DFT results

1. Cd₂Hg₈Se₃STe₆ (space group No. 6): Stillinger-Weber (force field) average volume per atom 31.1 Å³/atom
2. Zr₇Mo (space group No. 123): SevenNet-0 (machine-learned potential) average volume per atom 22.5 Å³/atom
3. BiVCl₆ (space group No. 148), +1% uniaxial strain along [0001]: BEEF-vdW average volume per atom 26.6 Å³/atom
4. Y₆AsP₄Bi (space group No. 12), +1.6% uniaxial strain along [001]: DFT (PBEsol) average volume per atom 23.7 Å³/atom